* SnZnSe2 [P3m1]: PET-OMAD-S+D3(BJ) (machine-learned potential) lowest Γ-point phonon frequency excluding acoustic modes (imaginary reported as negative) 22.96 cm-1
* Sr4Bi2S [I4/mmm]: r2SCAN lowest Γ-point phonon frequency excluding acoustic modes (imaginary reported as negative) 15.71 cm-1